Simulation summary

Q: What does r2SCAN+U give for zircon-type ScAsO4 [I41/amd] (no spin)?
A: The ΔH$_f$ is -2.57 eV per atom.

Task: estimate the r2SCAN+U+rVV10 result for Ni$_{16}$O$_{15}$(OH)$_2$ [P$\bar{3}$m1].
Answer: ΔH$_f$ -1.22 eV per atom

Task: estimate the r2SCAN+U result for Ni$_2$Fe$_3$GaO$_8$ [R3m].
Answer: ΔH$_f$ -1.61 eV per atom

Q: What does r2SCAN give for MoCu$_6$ [P$\bar{1}$]?
A: The ΔH$_f$ is 0.04 eV per atom.